Simulation summary

| compound | space group | system | theory | remark | energy of formation [eV] |
|---|---|---|---|---|---|
| In2Ga4Te5Se | - | neutral Ga-on-In antisite (next to 1 Ga, 2 Se and 1 Te) in a sheet, 36-atom cell, from the pure elements | DFT (PBEsol) | - | -0.13 |
| Ga₅InTe₃Se₃ | - | neutral antisite Te on the Ga sublattice (site 5 of 5) in a sheet, 36-site supercell, all Δμ = 0 relative to the elemental phases | PET-OMat-S+D3(BJ) (machine-learned potential) | - | 2.23 |
| MoHfSb | I4/mmm, No. 139 | neutral antisite Hf on the Mo sublattice, 30-site supercell, all Δμ = 0 relative to the elemental phases | DFT (PBEsol) | - | 0.25 |
| Ir₄Sr₂GeSb₃ | P4̄m2, No. 115 | neutral antisite Ge on the Ir sublattice (site 3 of 3), 30-site supercell, all Δμ = 0 relative to the elemental phases | HSE06 hybrid DFT | doubtful: it includes the strain energy of another functional's geometry | 1.15 |
| Ca₂SrTeO₆ | R3̄, No. 148 | neutral antisite Sr on the Ca sublattice, 40-site supercell, all Δμ = 0 relative to the elemental phases | DFT-LDA | doubtful: it includes the strain energy of another functional's geometry | 0.08 |
| Hf5Zn3 | P4/mmm | neutral Hf vacancy (14-fold site), 32-atom cell, Hf-rich | PET-OMAD-S (machine-learned potential) | - | 1.68 |
| Rh₅RuY₆ | Cmmm, No. 65 | neutral antisite Ru on the Y sublattice (next to 6 Rh and 2 Ru), 36-site supercell, all Δμ = 0 relative to the elemental phases | HSE06 hybrid DFT | doubtful: it includes the strain energy of another functional's geometry | 3.84 |
| Ca3Ga4Al2 | C2/m | neutral Al-on-Ca antisite (12-fold site), 27-atom cell, from the pure elements | r2SCAN meta-GGA | - | 2.70 |
| SnAu₂Ba₂As | P6̄m2, No. 187 | neutral vacant Au site (next to 3 As), 24-site supercell, all Δμ = 0 relative to the elemental phases | r²SCAN+SOC | doubtful: it includes the strain energy of another functional's geometry | 0.91 |
| CdCu₄Yb | F4̄3m, No. 216 | neutral antisite Cu on the Cd sublattice, 24-site supercell, all Δμ = 0 relative to the elemental phases | r2SCAN meta-GGA | - | 0.64 |
| ReIn₆O₁₂ | R3̄, No. 148 | neutral interstitial H, 38-site supercell, all Δμ = 0 relative to the elemental phases | MACE-MPA-0 (machine-learned potential) | - | 0.03 |
| ordered Ga₀.₆₂₅Al₀.₃₇₅Sb | Amm2, No. 38 | neutral antisite Ga on the Sb sublattice (site 3 of 5), 32-site supercell, all Δμ = 0 relative to the elemental phases | r²SCAN+D4 | - | 1.92 |
| Zn₂Cd₃MgO₆ | Cm, No. 8 | neutral vacant O site (site 6 of 6), 24-site supercell, all Δμ = 0 relative to the elemental phases | SevenNet-0+D3(BJ) (machine-learned potential) | - | 3.42 |
| Zn₃Cd₃S₄Se₂ | P4̄m2, No. 115 | neutral vacant Se site, 24-site supercell, all Δμ = 0 relative to the elemental phases | DFT-LDA | doubtful: it includes the strain energy of another functional's geometry | 3.19 |
| In2Al2AsSb3 | Cm | neutral As-on-In antisite (site 1 of 4), 48-atom cell, from the pure elements | DFT (PBEsol) | doubtful: it relaxed to a cell whose proportions differ from the given one's by over 8% | 1.14 |
| ordered MoS₀.₅Se₀.₅Te | Pm, No. 6 | neutral interstitial Cu, 36-site supercell, all Δμ = 0 relative to the elemental phases | HSE06 hybrid DFT | doubtful: it includes the strain energy of another functional's geometry | 1.23 |